DFT results

CH3C(CH2)CH3 on Ru(10-11)
functional: rev-vdW-DF2
nearest surface Ru distance from adsorbate C: 2.15 Å
length of the C–H bond in the adsorbed state: 1.15 Å
longest C-C bond length in the adsorbate: 1.51 Å

zinc-blende Si0.5Ge0.5, vacancy–B complex (VSi–BSi), an ordered alloy, charge 0, spin 1/2, about Cs symmetry, nucleus: Si with 4 Ge at 2.41 Å, 6.1 Å from the atom with the most spin
functional: r²SCAN on HSE06 geometries
remark: the isotropic part lacks core polarization
²⁹Si isotropic hyperfine coupling constant: -11.5 MHz
²⁹Si anisotropic hyperfine parameter b (with A∥ = a + 2b): -1.77 MHz